Computed values

Compound; Space group; Functional; Result
K4Tm3ScSe8; R-3m, no. 166; r2SCAN+rVV10; electron effective mass 0.74 m₀
HfNiCuAl; P-6m2, no. 187; r²SCAN; "abs. cross section per particle volume (small sphere in water, 400–700 nm) 13 μm²/μm³; abs. cross section per particle volume (small sphere in water, 700–1350 nm) 7.9 μm²/μm³"
GdPdSbO6; P312, no. 149; r²SCAN; "depth of the other spin channel's band edge below the valence band maximum 0.02 eV; opposite-spin CBM relative to the overall CBM 0.06 eV"
C4H10BaN8O6; P-1; r2SCAN + spin-orbit coupling; "SOC-induced valence-band spin splitting 0.00 meV; α (VB spin splitting) 0.00 eV Å; conduction band spin-splitting energy 0.00 meV; linear spin-splitting coefficient of the conduction band 0.00 eV Å"